Calculated properties

| formula | space group | system | functional | result |
|---|---|---|---|---|
| monoclinic ordered In0.875Ga0.125As0.75Sb0.25 | Pm | neutral O at an interstitial site (O_i), 32-atom cell | PBEsol | calculated gap between filled and empty levels 0.000 eV |
| orthorhombic CaRhFeP2 | F222 | - | HSE06 | calculated band gap 0.00 eV |